Computed values

GaSe, doped with 10^18.7 cm⁻³ Zn, grown at 900 °C with anion share 1 and 10^0 bar of hydrogen, annealed at 600 °C; VASP (PBEsol with hybrid band edges) (remark: in holes, at the solubility limit); doping limit in cm⁻³ (log10): 15.70
(221) CeRh3 surface [Pm-3m]; PBE; workfunction: 3.70 eV
Hf2N2ICl [P21/m]; r²SCAN+D4; formation enthalpy: -1.92 eV atom⁻¹
RhTaO4 [I41md]; r²SCAN+rVV10; total magnetic moment per atom: 0.00 Bohr magnetons per atom
(100) BOCl surface [P21/c]; r²SCAN+D4; IP: 7.39 eV
GaAs doped to 10^18.5 cm⁻³ with carbon and heat-treated at 500 °C following growth at 700 °C in 10^−2 bar of hydrogen with the anion chemical potential a fraction 0.2 of the way from the anion-poor to the anion-rich limit; VASP (PBEsol); log10 p (cm^-3): 18.50; acceptor ionization energy: 0.0202 eV; common logarithm of the compensating charge per cubic centimetre: 12.87; supersaturation Δμ: 1.02 eV
La8Ni4Zn2Sn2H [I-42m], spin-paired calculation; r²SCAN; volumetric mass density: 6.73 g/cc; E_coh per atom: 4.09 eV atom⁻¹; D(EF): 0.841 per eV per atom
CuScSe2 [P3m1]; r²SCAN; average volume per atom: 20.9 Å^3/atom
CoSi2 on Si, type B, doped to 3 × 10²⁰ cm⁻³; our DFT code (PBE); work of separation W_sep: 2.79 J m⁻²; depth of the Fermi energy within the bands of the slab itself: 0.00 eV; base-10 logarithm of the contact resistivity to p-type material: -8.98 Ω cm²
ClV⁺ in 3C-SiC with back Sn+Sn+Sn at (+0.4, −2, −2)% strain; r²SCAN hyperfine tensor; ¹³C anisotropic hyperfine parameter b (C1 site): 21.2 MHz
LiIr3 [Imm2]; PBE; total magnetic moment per atom: 0.00 Bohr magnetons per atom
NdRhIn2 [Cmcm]; r²SCAN; average volume per atom: 22.6 Å^3/atom
(111) Zr2Ga3 surface [Fdd2]; r²SCAN; E_surf: 1.77 J m⁻²
F–Si–Si–Cl surface dimer; VASP (PBE, half hole); ΔBE(Si 2p, right atom): 0.75 eV
calcium sulphate (CaSO4) [I41/a]; HSE06; calculated smallest direct gap: 8.33 eV
PbTi2SnO6 [R3]; r²SCAN+rVV10; volumetric mass density: 5.62 g/cc; signed distance to the hull of all other phases (positive above): 35 meV/atom; E_coh per atom: 5.93 eV atom⁻¹